Compound; Case; Theory; Remark; Result
methyl-terminated amorphous SiO2 with residual OH (2.8 Si-CH3 and 1.4 OH per nm²), a model of SiOCH; reaction O-H* + TiCl4 → O-TiCl3* + HCl, surface cell area 1.45 nm², p = 10 Pa; transition-state theory on rev-vdW-DF2//r2SCAN+rVV10; "not checked against measurements; one patch of a glass that a learned potential made; the slab may have a lower form"; "Arrhenius activation energy of the gaseous product's desorption step, 250 °C 0.22 eV; log10 of the first-order rate constant for desorption of the gaseous product in s⁻¹ at 250 °C 12.2"
a-HfO2 slab with 6.7 surface OH per nm²; "reaction [C6H6N]* + Hf(MeCp)2Me2 → Me* + [C6H6N]Hf(MeCp)2Me (Hf(MeCp)2Me2 = dimethylbis(methylcyclopentadienyl)hafnium) at a full inhibitor layer of aniline (bound by aniline + OH* → C6H6N* + H2O; 4.2 per nm²), less one molecule per cell,, surface cell area 1.19 nm², p = 10 Pa"; transition-state theory on HSE06-D3(BJ)//r2SCAN+rVV10; "not checked against measurements; one patch of a glass that a learned potential made; with estimated vibrations"; "Arrhenius activation energy of the gaseous product's desorption step, 250 °C 1.27 eV; log10 of the first-order rate constant for desorption of the gaseous product in s⁻¹ at 250 °C 7.7"
a-Al2O3 slab with 7.2 surface OH per nm²; reaction O-H* + WCl5 → O-WCl4* + HCl, surface cell area 1.11 nm², p = 10 Pa; transition-state theory on HSE06-D3(BJ)//r2SCAN+rVV10; "not checked against measurements; one patch of a glass that a learned potential made; the slab has a lower form; with estimated vibrations"; "Arrhenius activation energy of the gaseous product's desorption step, 250 °C 0.33 eV; log10 of the first-order rate constant for desorption of the gaseous product in s⁻¹ at 250 °C 12.6"
amorphous Ta2O5 with 4.7 OH per nm²; reaction O-H* + Hf(MeCp)2Me2 → O-Hf(MeCp)2Me* + CH4 (Hf(MeCp)2Me2 = dimethylbis(methylcyclopentadienyl)hafnium), 1.27 nm² cell, gas at 10 Pa; transition-state theory on r2SCAN+rVV10; "not checked against measurements; one patch of a glass that a learned potential made; the slab has a lower form"; "Arrhenius activation energy of the gaseous product's desorption step, 250 °C 0.15 eV; log10 A (s⁻¹) for desorption of the gaseous product at 250 °C 13.2; log10 of the first-order rate constant for desorption of the gaseous product in s⁻¹ at 250 °C 11.8"
hydroxylated monoclinic ZrO2(-111), with 4.5 bridging OH per nm²; "reaction [C4H11O3P]* + Ru(tmm)(CO)3 → [C4H11O3P]Ru(tmm)(CO)2* + CO (Ru(tmm)(CO)3 = tricarbonyl(trimethylenemethane)ruthenium) at a full inhibitor layer of butylphosphonic acid (bound by BuPO3H2 + OH* → PC4H10O3* + H2O; 4.5 per nm²), 1.33 nm² cell, gas at 10 Pa"; transition-state theory on optB88-vdW//r2SCAN+rVV10; "not checked against measurements; the reference layer relaxed to a lower form; the separated products may be too high; with estimated vibrations"; "Arrhenius activation energy of the gaseous product's desorption step, 250 °C 0.53 eV; log10 of the first-order rate constant for desorption of the gaseous product in s⁻¹ at 250 °C 7.0"
a-TiO2 slab with 4.1 surface OH per nm²; "reaction [C4H9S]* + Ti(NMe2)4 → NMe2* + [C4H9S]Ti(NMe2)3 (Ti(NMe2)4 = tetrakis(dimethylamido)titanium) at a full inhibitor layer of butanethiol (bound by BuSH + OH* → C4H9S* + H2O; 2.7 per nm²), surface cell area 1.46 nm², p = 10 Pa"; transition-state theory on optB88-vdW//r2SCAN+rVV10; "not checked against measurements; in the adsorbed product the ligand only bridges to the surface; one patch of a glass that a learned potential made; with estimated vibrations"; "Arrhenius activation energy of the gaseous product's desorption step, 250 °C 1.83 eV; log10 of the first-order rate constant for desorption of the gaseous product in s⁻¹ at 250 °C 6.2"
a-Si3N4 with 4.3 NH2/nm² and 4.3 NH/nm²; "reaction [C5H7O2]* + TiCl4 → Cl* + [C5H7O2]TiCl3 at a full inhibitor layer of acetylacetone (enol) (bound by Hacac + NH2* → C5H7O2* + NH3; 3.4 per nm²), surface cell area 1.16 nm², p = 10 Pa"; transition-state theory on ωB97M-V//r2SCAN+rVV10; "not checked against measurements; its edge-sharing tetrahedra may be unusually reactive; one patch of a glass that a learned potential made; the slab has a lower form; with estimated vibrations"; "Arrhenius activation energy of the gaseous product's desorption step, 250 °C 0.95 eV; log10 of the first-order rate constant for desorption of the gaseous product in s⁻¹ at 250 °C 10.2"
4H-SiC(0001) with each outermost Si atom capped by a single OH; reaction O-H* + MoO2Cl2 → O-MoO2Cl* + HCl, surface cell area 0.98 nm², p = 10 Pa; transition-state theory on rev-vdW-DF2//r2SCAN+rVV10; "not checked against measurements; on the hexagonally stacked one of this polytype's two terraces"; "Arrhenius activation energy of the gaseous product's desorption step, 250 °C 0.21 eV; log10 of the first-order rate constant for desorption of the gaseous product in s⁻¹ at 250 °C 12.4"
model native oxide of Mo: a-MoO3, 4.1 OH nm⁻²; "reaction O-H* + Hf(NMe2)4 → O-Hf(NMe2)3* + HNMe2 (Hf(NMe2)4 = tetrakis(dimethylamido)hafnium) at a full inhibitor layer of butanethiol (bound by BuSH + OH* → C4H9S* + H2O; 4.1 per nm²), less one molecule per cell,, surface cell area 1.46 nm², p = 10 Pa"; transition-state theory on r2SCAN+rVV10; "not checked against measurements; an upper limit; one patch of a glass that a learned potential made; with estimated vibrations"; "Arrhenius activation energy of the gaseous product's desorption step, 250 °C 1.08 eV; log10 A (s⁻¹) for desorption of the gaseous product at 250 °C 18.8; log10 of the first-order rate constant for desorption of the gaseous product in s⁻¹ at 250 °C 8.3; log10 of the reactive sticking probability at 250 °C 0.0"
amorphous WO3, OH coverage 4.1 nm⁻² (native WOx model); "reaction O-H* + MoO2Cl2 → O-MoO2Cl* + HCl at a full inhibitor layer of bis(dimethylamino)dimethylsilane (bound by SiMe2(NMe2)2 + 2 H* → SiC4H13N* + C2H7N; 2.0 per nm²), less one molecule per cell,, surface cell area 1.46 nm², p = 10 Pa"; transition-state theory on ωB97M-V//r2SCAN+rVV10; "not checked against measurements; one patch of a glass that a learned potential made; with estimated vibrations"; "Arrhenius activation energy of the gaseous product's desorption step, 400 °C 0.35 eV; log10 of the first-order rate constant for desorption of the gaseous product in s⁻¹ at 400 °C 13.1"
bare ruthenium(0001); "reaction C2H5O* + H2O → EtOH + OH* at a full inhibitor layer of ethanol (bound by EtOH → C2H5O* + ½ H2; 5.7 per nm²), surface cell area 1.57 nm², p = 10 Pa"; transition-state theory on optB88-vdW//r2SCAN+rVV10; r2SCAN+rVV10 missed its lab check on layers' densities and losses; "Arrhenius activation energy of the gaseous product's desorption step, 250 °C 0.67 eV; log10 of the first-order rate constant for desorption of the gaseous product in s⁻¹ at 250 °C 11.7"
AlN(0001) with 3/4 ML NH2 and 1/4 ML NH3 on the top-layer Al atoms; reaction N-H* + MoOF4 → N-MoOF3* + HF, surface cell area 1.00 nm², p = 10 Pa; transition-state theory on HSE06-D3(BJ)//r2SCAN+rVV10; "not checked against measurements; other bonds change too; the polar slab has an unscreened field; with estimated vibrations"; "Arrhenius activation energy of the gaseous product's desorption step, 250 °C 0.56 eV; log10 of the first-order rate constant for desorption of the gaseous product in s⁻¹ at 250 °C 9.9"